According to DFT (PBEsol), a sheet of CdI2-type FeBr₂ (P3̄m1, trigonal) (3-layer-thick film) has an electron work function of 4.9 eV.
At the SevenNet-0 (machine-learned potential) level, Ge substituting for Ga in chalcopyrite LiGaTe2 (I-42d) (1 in 10) shows a substitution energy E_sub of 0.8 eV.
At the DFT (PBE) level, As4 Ca4 Ga1 Li1(010) surface (Cm, monoclinic) (8.5 Å thick) shows a γ_surf of 0.8 J m-2.
At the vdW-DF2 level, wurtzite CdS(101̄0) surface (10.9 Å thick) shows a CBM depth below vacuum of 4.7 eV. As measured, CdS (P63mc) has an electron affinity of 4.5 eV.
At the r2SCAN+D3(BJ) level, a sheet of S2 Se2 Sn1 Ti1 (Cm, monoclinic) (1 monolayer) shows an enthalpy of formation of -0.8 eV/atom.
At the DFT (PBEsol) level, MnP-type PtSi(001) surface (8.9 Å thick) shows a density of states within about 0.2 eV of the Fermi energy of 0.383 states/eV per atom.
At the HSEsol level, ordered In₀.₅Al₀.₅As(112̄0) surface (P3m1, trigonal) (6.2 Å thick) shows a calculated energy band gap of 1.5 eV.
At the DFT (PBE) level, the (110) surface of Ni3Cd2Sn2 (C2/m) (11.6 Å film) shows a ⟨dNN⟩ of 2.572 Å, a film thickness measured between the outermost atomic centers of 10.76 Å and a minimum nearest-neighbour distance of 2.520 Å.
At the DFT (PBE) level, Co1 P1 Re1(010) surface (Pnma, orthorhombic) (7.6 Å thick) shows an electron work function of 5.0 eV.
According to DFT (PBE), a sheet of Mo3 S1 Se5 (remark: doubtful) has an ionization energy of 5.5 eV.
According to HSE06@PBE, InGaSe2 (P-3m1) has a calculated direct band gap of 1.077 eV.
At the RPBE level, a sheet of Hf1 Pt1 S2 Te2 (Pm, monoclinic) (1 monolayer) (remark: doubtful) shows an electron work function of 4.4 eV.
At the DFT (LDA) level, a sheet of ordered Cd₀.₅Zn₀.₅PS₃ (C2, monoclinic) (1 monolayer) shows a CBM depth below vacuum of 4.3 eV.
At the DFT (PBEsol) level, Ru2 Y5(001) surface (C2/c, monoclinic) (7.1 Å thick) shows a calculated energy band gap of 0.0 eV.
At the DFT (PBEsol) level, Ba1 O3 Se1(010) surface (P2₁/m, monoclinic) (8.5 Å thick) shows a calculated direct band gap of 3.507 eV.
At the DFT (r2SCAN) level, Sc2InAlN4 (I-4m2) shows a calculated largest energy gap near the Fermi level of 1.840 eV and a calculated E_LUMO − E_HOMO of 1.840 eV.